{"formula": "CaSn3", "sg": "P4mm", "xc": "DFT-r2SCAN", "electronic density of states at the Fermi level N(EF) [per eV per atom]": 0.22}
{"formula": "Rh3Sn", "sg": "I4/mmm", "xc": "DFT-r2SCAN", "electronic density of states at the Fermi level N(EF) [per eV per atom]": 0.89}
{"formula": "FrCuAmS3", "sg": "Cmcm", "xc": "r²SCAN+rVV10", "electronic density of states at the Fermi level N(EF) [per eV per atom]": 0.41}
{"formula": "Ca2Co7P4", "sg": "Pmn21", "xc": "DFT-r2SCAN", "electronic density of states at the Fermi level N(EF) [per eV per atom]": 0.51}
{"formula": "Y4PdIn12", "sg": "Im-3m", "xc": "DFT-r2SCAN", "electronic density of states at the Fermi level N(EF) [per eV per atom]": 0.22}
{"formula": "Hf5P2Te4", "sg": "R-3m", "xc": "r²SCAN+rVV10", "electronic density of states at the Fermi level N(EF) [per eV per atom]": 0.24}
{"formula": "SrPd2In2", "sg": "C2/m", "xc": "DFT-r2SCAN", "electronic density of states at the Fermi level N(EF) [per eV per atom]": 0.46}
{"formula": "Ti3VIr2", "sg": "P-3m1", "xc": "DFT-r2SCAN", "electronic density of states at the Fermi level N(EF) [per eV per atom]": 0.61}
{"formula": "TbMn2", "sg": "Cmcm", "xc": "DFT-r2SCAN", "electronic density of states at the Fermi level N(EF) [per eV per atom]": 0.82}
{"formula": "Hf2Ti4In2N", "sg": "I4/mmm", "xc": "DFT-r2SCAN", "electronic density of states at the Fermi level N(EF) [per eV per atom]": 0.74}
{"formula": "La3PdAg2In3", "sg": "P-62m", "xc": "DFT-r2SCAN", "electronic density of states at the Fermi level N(EF) [per eV per atom]": 0.65}
{"formula": "MnIr2", "sg": "Pnma", "xc": "DFT-r2SCAN", "electronic density of states at the Fermi level N(EF) [per eV per atom]": 0.72}
{"formula": "La4GeTeS2", "sg": "P2/m", "xc": "r²SCAN+rVV10", "electronic density of states at the Fermi level N(EF) [per eV per atom]": 0.39}
{"formula": "Hf2AuZn16", "sg": "R3m", "xc": "DFT-r2SCAN", "electronic density of states at the Fermi level N(EF) [per eV per atom]": 0.21}
{"formula": "Mg7Al", "sg": "Fm-3m", "xc": "DFT-r2SCAN", "electronic density of states at the Fermi level N(EF) [per eV per atom]": 0.39}
{"formula": "Pt5TlSi", "sg": "P4/mmm", "xc": "DFT-r2SCAN", "electronic density of states at the Fermi level N(EF) [per eV per atom]": 0.43}